First-principles data

With rMS-RPBEl, we obtain for L12 AlCu3 in Pm-3m (at 3 GPa) a density of states within about 0.2 eV of the Fermi level of 0.295 states/eV per atom and a mean Fermi velocity of 10.87 10⁵ m/s.
With HSE06, we obtain for LaCuO3 in R-3c a density of states within about 0.2 eV of the Fermi level of 0.193 states/eV per atom.
Calculations on rutile-type RuO2 with GAM yield a density of states within about 0.2 eV of the Fermi level of 0.641 states/eV per atom.
Calculations on hexagonal ScTiRh in P-62m with HSE03 yield a density of states within about 0.2 eV of the Fermi level of 0.964 states/eV per atom.
Calculations on hexagonal AuPt in P-6m2 with GW (G0W0@PBEsol) yield a density of states within about 0.2 eV of the Fermi level of 1.291 states/eV per atom and a mean Fermi velocity of 3.113 10⁵ m/s.
With MS0, we obtain for ScSi2 in Cmcm a density of states within about 0.2 eV of the Fermi level of 0.354 states/eV per atom.
Calculations on trigonal Ge4PbC3 in P3m1 with r2SCAN yield a density of states within about 0.2 eV of the Fermi level of 0.214 states/eV per atom.
With PBEsol, we obtain for hexagonal Nb4SiC2Sb in P-6m2 a density of states within about 0.2 eV of the Fermi level of 0.513 states/eV per atom, a shear modulus (Hill average) of 93.16 GPa, a Young's modulus (Hill average) of 242.5 GPa, an elastic constant C11 of 292.3 GPa, an elastic constant C12 of 134.4 GPa and an elastic constant C13 of 171.1 GPa.